DFT results

crystal & symmetry & method & net moment [μB/atom] \\
\hline
MgZnSe2 & Pna21 & r²SCAN+rVV10 & 0.00 \\